Calculated properties

| crystal | space group | method | formation enthalpy [eV atom⁻¹] |
|---|---|---|---|
| Ge3Si5 | R3m | PBEsol | 0.01 |